SnGe4Se3Te2 (P1), neutral germanium-on-tellurium antisite defect (3-fold site), 30-atom cell, chemical potentials of the pure elements; DFT-HSE06 (remark: doubtful: it includes the strain energy of another functional's geometry); formation energy: 1.3 eV
ZrRh6Ge4 (P-6m2); MACE-MPA-0 (machine-learned potential); formation energy: -0.7 eV per atom
CdI2-type silicon disulfide, two-dimensional crystal, 2-layer; rMS-RPBEl; calculated smallest direct gap: 2.426 eV
magnesium iron aluminum oxide (MgFeAlO4) (Imma), neutral iron-on-magnesium antisite defect, 28-site supercell; LC-ωPBE (remark: doubtful); calculated widest gap near the Fermi level: 6.712 eV
Ca6IrAg5 (Cmmm); N12; density of states within about 0.4 eV of the Fermi level: 0.577 states/eV per atom
LuCuAl (P-62m), (10-10) surface, 12.1 Å film; DFT-PBEsol (remark: doubtful); density of states within about 0.2 eV of the Fermi level: 0.569 states/eV per atom
Zr5Al4 intermetallic (P6_3/mcm); DFT-PBEsol; density of states within about 0.4 eV of the Fermi level: 0.848 states/eV per atom
Cu2CdGeSSe3 (P1); evGW0@r²SCAN; calculated widest gap near the Fermi level: 0.425 eV; calculated gap between filled and empty levels: 0.425 eV
HfTi2Fe3Ir2RhGa3 (Cm); DFT-r2SCAN; energy of mixing from HfTi2Fe3Rh3Ga3 and HfTi2Fe3Ir3Ga3 in the Imm2 structure: 1.066 meV/atom
MgLaSn (I4/mmm), (100) surface, 4.5 Å film; DFT-r2SCAN; work function: 3.1 eV
VB2F8 (C2/m); PBEsol+DMFT; largest lasting moment of a d shell in the paramagnet: 2.988 μB; largest instantaneous moment of a d shell: 3.000 μB
BaMgZn2Ga2 intermetallic (P-3m1), (11-20) surface, film thickness 8.8 Å; DFT (LDA) (remark: doubtful: it includes the strain energy of another functional's geometry); surface energy: 0.9 J/m²
niobium germanide (Nb10Ge7) (P-31m), (10-10) surface, film thickness 13.4 Å; r²SCAN+rVV10; calculated band gap: 0.0 eV
YVOSe2 (C2/m), barium dopant on an yttrium site, site fraction 1/6; DFT-r2SCAN; substitution energy: 1.8 eV
silver sulfide (AgS2) (Cc), arsenic dopant on a sulfur site (site 4 of 4), site fraction 1/24; DFT (LDA) (remark: doubtful: it includes the strain energy of another functional's geometry); substitution energy: 1.2 eV
Hf3ZrS4Se4 (P2/m), neutral zirconium interstitial, 24-atom cell, chemical potentials of the pure elements; r²SCAN+rVV10 (remark: doubtful: it includes the strain energy of another functional's geometry); formation energy: -1.6 eV